reaction Ru(CH2CHCHCH2)(PhEt)* → Ru(CH2CHCHCH2)* + PhEt* on Ru(0001) precovered with 7.5 NH per nm², 1.59 nm² cell, PhEt: ethylbenzene | optB88-vdW//rev-vdW-DF2 (remark: the same calculation in rev-vdW-DF2 missed its lab check on clean surfaces' barriers; the saddle is mainly another motion than the bond's breaking) | intrinsic activation energy of the surface step, from the adsorbed reactant: 0.40 eV | ETS relative to the gas-phase reactant: -0.64 eV | ΔETS relative to the clean surface (gas-phase reference for both): 2.50 eV
amorphous GaZnO_x (Ga/Zn = 1/5), O atom (of those within 4 Å) whose 1s level changes most at interstitial H (charge -1) | LAK on r2SCAN geometries (remark: such values missed their lab check; a learned potential made the glass; some sites include a lasting rearrangement of the glass; most sites probably have a lower form) | mean abs(C_Q) of ¹⁷O over 8 sites: 2.98 MHz | minimum magnitude of the ¹⁷O quadrupolar coupling constant C_Q over 8 sites: 1.40 MHz | greatest magnitude of C_Q = e²qQ/h for ¹⁷O among 8 sites: 4.75 MHz | ¹⁷O C_Q magnitude std. dev. (1σ, 8 sites): 1.17 MHz